At the HSE03 level, the (0001) Co3Ta surface (space group P63/mmc) (8.2 Å thick film) shows a workfunction of 4.67 eV.

At the r2SCAN+SOC level, the (11-20) InHf4C2Sb surface (space group P-6m2) (8.3 Å thick film) shows a workfunction of 3.71 eV.

At the GGA-PBEsol level, the (110) surface of VRhNiZn (space group P4mm) (3.8 Å film) shows a workfunction of 4.61 eV.

According to r²SCAN, the (010) surface of WMo2Ge6 (space group Immm) (12.3 Å film) has a workfunction of 4.51 eV.

At the LDA level, the (101) PtRh4 surface (space group I4/m) (9.7 Å thick film) shows a workfunction of 5.09 eV.

At the LDA level, a (110) film of AuMgSr2 (ca. 8 Å thick, in the ordered crystal's own setting) shows a workfunction of 2.84 eV.

At the r²SCAN level, the neutral sodium vacancy in a sheet of TaNaOCl4 (cell size N_atoms = 28) shows a workfunction of 8.17 eV.

According to optPBE-vdW, the (110) Cu4Pd4Pt surface (space group I4/mmm) (11.4 Å thick film) has a workfunction of 5.19 eV.

At the GGA-PBEsol level, the (110) Ga4AgCa surface (space group C2/m) (15.3 Å thick film) shows a workfunction of 3.92 eV.

According to r2SCAN+SOC, the (101) surface of La5In3 (space group I4/mcm) (13.8 Å film) has a workfunction of 3.16 eV.

According to MS0, a (100) film of PdPtBa2 (slab thickness of about 11 Å, indexed in the ordered cell, Pd atoms nearest the surface replaced with Au) has a workfunction of 2.49 eV.

At the GAM level, the (110) surface of Hf2AgCu (space group P4mm) (9.4 Å film) shows a workfunction of 4.10 eV.

At the optB88-vdW level, the (10-11) Pd3S2 surface (space group R32) (8.7 Å thick film) shows a workfunction of 5.07 eV.

According to r²SCAN, the (101) Mo8W surface (space group I4/mmm) (8.9 Å thick film) has a workfunction of 3.83 eV.

According to r²SCAN, the (010) WScO4 surface (space group Cmmm) (10.4 Å thick film) has a workfunction of 4.15 eV.

At the HSE level, the (010) cobalt sulfarsenide surface (space group Pmn21) (13.6 Å thick film) shows a workfunction of 4.67 eV.

According to HISS, the (100) W2Nb surface (space group Cmmm) (9.5 Å thick film) has a workfunction of 4.12 eV.

At the GGA-PBEsol level, the (100) Sn4PSe3 surface (space group I4/mmm) (14.5 Å thick film) shows a workfunction of 4.41 eV.

According to HSEsol, a sheet of Nb2ZrTe6 (space group C2/m) (2 layers thick) has a workfunction of 4.99 eV.

According to r²SCAN, the (110) surface of Nb3Ru4Al (space group P4/mmm) (8.7 Å film) has a workfunction of 4.46 eV.

According to r2SCAN+SOC, the (100) InPtMg2Sr surface (space group I4mm) (13.1 Å thick film) has a workfunction of 3.30 eV.

At the HISS level, the (101) Al3Ni2Pd surface (space group P4/mmm) (8.3 Å thick film) shows a workfunction of 4.47 eV.

At the HSE level, a (100) film of IrLaGeN (slab thickness of about 10 Å, indexed in the ordered cell, Ir atoms nearest the surface replaced with Pd) shows a workfunction of 2.83 eV.

According to HSE, the (010) SnCuPt4 surface (space group C2/m) (9.4 Å thick film) has a workfunction of 5.27 eV.